{"compound": "a-SiO2 with F (reconstructed)", "system": "one impact of a neutral 25 eV Kr atom, 0 K slab, normal-incidence trajectory whose line lies 0.56 Å from F 1.4 Å under the top and 0.92 Å from Si 2.3 Å under the top", "method": "r2SCAN molecular dynamics", "remark": "the total energy wasn't well conserved; one trajectory, not a mean; a learned potential made the glass", "max. recoil energy (target O atoms) [eV]": 5.07, "max. recoil energy (target Si atoms) [eV]": 2.27, "max. recoil energy (target F atoms) [eV]": 10.08}
{"compound": "the reaction O2* → 2 O* on Rh(111) precovered with 3.0 PF3 per nm²", "system": "1.01 nm² cell", "method": "harmonic transition-state theory on rev-vdW-DF2", "remark": "this method missed its lab check on clean surfaces' barriers", "log10 of the forward rate coefficient in s⁻¹ at 200 °C": 12.3, "log10 of the forward rate coefficient in s⁻¹ at 300 °C": 12.4, "log10 of the forward rate coefficient in s⁻¹ at 400 °C": 12.6, "log10 of the site-normalized backward rate constant in s⁻¹ at unit coverages, 300 °C": -10.1}
{"compound": "gaseous YF2", "system": "name: yttrium difluoride", "method": "binary-encounter-Bethe (BEB) theory on G0W0 levels//ωB97X-D3(BJ)", "remark": "not checked against measurements", "Maxwellian-averaged ionization rate coefficient at an electron temperature of 2 eV [m³/s]": 1.1e-15, "Maxwellian-averaged ionization rate coefficient at an electron temperature of 3 eV [m³/s]": 4.4e-15, "Maxwellian-averaged ionization rate coefficient at an electron temperature of 5 eV [m³/s]": 1.7e-14, "Maxwellian-averaged ionization rate coefficient at an electron temperature of 10 eV [m³/s]": 6e-14}
{"compound": "clean MgO(100) slab", "system": "F atom (bonded to Cl) of intact adsorbed ClF3, θ = 0.71 nm⁻²", "method": "HSE06 ΔSCF on r2SCAN+rVV10 geometries", "remark": "not checked against measurements; at best metastable, as a reacted form is lower; less sure, as electrons probably drifted into a level that the hole pulls down", "F 1s core-level shift relative to F bonded to Cl in gas-phase ClF3 (heavy-atom neighbor at 1.61 Å) [eV]": -6.53}